Q: What does r2SCAN meta-GGA give for alpha-Be17Ti2 (r2SCAN lattice parameters and atomic positions)?
A: The ballistic conductance per area (across the (0001) plane) is 0.410 ×10¹⁵ S/m², the ballistic conductance per area (across the (10-10) plane) is 0.436 ×10¹⁵ S/m², the ballistic conductance per area (across the (11-20) plane) is 0.428 ×10¹⁵ S/m² and the ballistic conductance per area (across the (10-11) plane) is 0.426 ×10¹⁵ S/m².